SnB$_{4}$O$_{7}$ [No. 31] | GGA-PBEsol | mean surface energy of the equilibrium shape 0.73 J/m² | flatness of the equilibrium shape 1.077 | formation energy of a 5 nm particle -2.253 eV per atom
YAl [No. 63] | GGA-PBEsol | mean surface energy of the equilibrium shape 1.15 J/m² | share of the equilibrium shape on its main form of face 38 % | flatness of the equilibrium shape 1.088 | elongation of the equilibrium shape 1.09 | sphericity of the equilibrium shape 0.93 | formation energy of a 5 nm particle -0.193 eV per atom
AuLaCaSi3 [P6/mmm] | r²SCAN | mean surface energy of the equilibrium shape 1.00 J/m² | flatness of the equilibrium shape 1.07 | elongation of the equilibrium shape 1 | sphericity of the equilibrium shape 0.92 | formation energy of a 5 nm particle -0.601 eV per atom
Pd2DyP2 [I4/mmm] | r²SCAN | mean surface energy of the equilibrium shape 0.95 J/m² | share of the equilibrium shape on its main form of face 44 % | flatness of the equilibrium shape 1.243 | elongation of the equilibrium shape 1 | sphericity of the equilibrium shape 0.94 | formation energy of a 5 nm particle -0.902 eV per atom
Cs4ZrTe4 [C2/c] | r2SCAN+rVV10 | mean surface energy of the equilibrium shape 0.20 J/m² | share of the equilibrium shape on its main form of face 36 % | flatness of the equilibrium shape 1.336 | elongation of the equilibrium shape 1.07 | sphericity of the equilibrium shape 0.88 | formation energy of a 5 nm particle -1.205 eV per atom
Ca$_{2}$SnO$_{4}$ [No. 55] | GGA-PBEsol | mean surface energy of the equilibrium shape 1.07 J/m² | share of the equilibrium shape on its main form of face 38 % | flatness of the equilibrium shape 1.05 | elongation of the equilibrium shape 1.43 | sphericity of the equilibrium shape 0.89 | formation energy of a 5 nm particle -2.461 eV per atom
LaCu3 [R-3m] | r²SCAN | mean surface energy of the equilibrium shape 1.072 J/m² | share of the equilibrium shape on its main form of face 43 % | flatness of the equilibrium shape 1 | elongation of the equilibrium shape 1.05 | sphericity of the equilibrium shape 0.97 | formation energy of a 5 nm particle 0.030 eV per atom
W$_{3}$B$_{2}$ [No. 65] | r²SCAN | mean surface energy of the equilibrium shape 2.961 J/m² | share of the equilibrium shape on its main form of face 53 % | flatness of the equilibrium shape 1.03 | elongation of the equilibrium shape 1.01 | sphericity of the equilibrium shape 0.92 | formation energy of a 5 nm particle -0.013 eV per atom